Simulation summary

We ran r2SCAN on Sr3Mg4Pt4 (Immm) and found that its density of states at the Fermi level with spin-orbit coupling is 0.32 per eV per atom.

We ran r2SCAN on Li<sub>4</sub>Zn<sub>2</sub>SnGe (P-4m2) and found that its density of states at the Fermi level with spin-orbit coupling is 0.016 per eV per atom.

We ran r2SCAN on RhPtZn (Cm) and found that its density of states at the Fermi level with spin-orbit coupling is 0.53 per eV per atom and its cohesion energy calculated with SO coupling is 4.29 eV atom⁻¹.

We ran r2SCAN on Ag<sub>2</sub>Au<sub>8</sub>Sb (P4/mmm) and found that its density of states at the Fermi level with spin-orbit coupling is 0.35 per eV per atom.

We ran r2SCAN on YAg2SnS4 (P2/m) and found that its density of states at the Fermi level with spin-orbit coupling is 0.16 per eV per atom.

We ran r2SCAN on MnRh<sub>6</sub>Ir (P4/mmm) and found that its density of states at the Fermi level with spin-orbit coupling is 0.98 per eV per atom and its cohesion energy calculated with SO coupling is 5.27 eV atom⁻¹.

When V<sub>2</sub>Pd<sub>8</sub>Au (C2/m) is calculated with r2SCAN, the density of states at the Fermi level with spin-orbit coupling is 0.73 per eV per atom.

We ran r2SCAN on Y<sub>3</sub>NbPt<sub>12</sub> (P4/mmm) and found that its density of states at the Fermi level with spin-orbit coupling is 0.47 per eV per atom and its cohesion energy calculated with SO coupling is 5.97 eV atom⁻¹.

When Sc3HfZr2 (Pmmn) is calculated with r2SCAN, the density of states at the Fermi level with spin-orbit coupling is 1.24 per eV per atom and the cohesion energy calculated with SO coupling is 4.81 eV atom⁻¹.

We ran r2SCAN+rVV10 on Ta2VSe4S2 (R3m) and found that its density of states at the Fermi level with spin-orbit coupling is 0.38 per eV per atom.

When TbAu2Al2 (P4/nmm, tetragonal) is calculated with r2SCAN, the density of states at the Fermi level with spin-orbit coupling is 0.40 per eV per atom.

When SrFeAuP (P4/nmm) is calculated with r2SCAN, the density of states at the Fermi level with spin-orbit coupling is 0.30 per eV per atom.

When PrMgPt (P-62m) is calculated with r2SCAN, the density of states at the Fermi level with spin-orbit coupling is 0.76 per eV per atom.

When LiY<sub>2</sub>Te<sub>3</sub> (Immm) is calculated with r2SCAN+rVV10, the density of states at the Fermi level with spin-orbit coupling is 0.34 per eV per atom.

When Sc<sub>6</sub>WTe<sub>2</sub> (P-62m) is calculated with r2SCAN, the density of states at the Fermi level with spin-orbit coupling is 0.81 per eV per atom.

When CaNiSn<sub>2</sub> (P2<sub>1</sub>/m) is calculated with r2SCAN, the density of states at the Fermi level with spin-orbit coupling is 0.41 per eV per atom.